First-principles data

[DFT-r2SCAN] hexagonal Sr₂Br₃ [P6₃mc, hexagonal]: energy of formation = -2.15 eV/atom
[DFT-r2SCAN] tetragonal Sr₂CuO₂F₂ [I4/mmm, tetragonal]: energy of formation = -2.90 eV/atom
[r²SCAN+rVV10] orthorhombic Pd₂HgSb₂ [Pmmn, orthorhombic]: energy of formation = -0.32 eV/atom
[DFT-r2SCAN] rhombohedral Li₆CaHfO₆ [R3, rhombohedral]: energy of formation = -2.55 eV/atom
[DFT-r2SCAN] trigonal BaNi₃O₆ [P-31m, trigonal]: energy of formation = -1.50 eV/atom
[DFT-r2SCAN] hexagonal VMoC₂ [P6₃/mmc, hexagonal]: energy of formation = -0.29 eV/atom
[DFT-PBE] triclinic HfSbNS [P-1, triclinic]: energy of formation = -1.00 eV/atom
[DFT-r2SCAN] orthorhombic NaTi₂O₄ [Imma, orthorhombic]: energy of formation = -2.94 eV/atom
[DFT-r2SCAN] cryolite-type Na₃ScF₆: energy of formation = -3.52 eV/atom
[DFT-r2SCAN] half-Heusler NbCoSb [F-43m]: energy of formation = -0.20 eV/atom
[HSEsol] triclinic Rb₂CuP₃S₉ [P1, triclinic]: energy of formation = -0.64 eV/atom
[DFT-r2SCAN] rhombohedral La₂Ni₈Zn₉ [R-3m, rhombohedral]: energy of formation = -0.23 eV/atom
[r²SCAN+rVV10] hexagonal Li₄NbS₂Cl₃ [P6₃/mmc, hexagonal]: energy of formation = -1.87 eV/atom
[DFT-r2SCAN] cubic LuPaPt₂ [Fm-3m, cubic]: energy of formation = -0.99 eV/atom
[DFT-PBE] orthorhombic Er₂Ir₃Si₅ [Ibam, orthorhombic]: energy of formation = -0.96 eV/atom
[DFT-HSE06] Lu2Ge2O7 [C2/m]: energy of formation = -2.69 eV/atom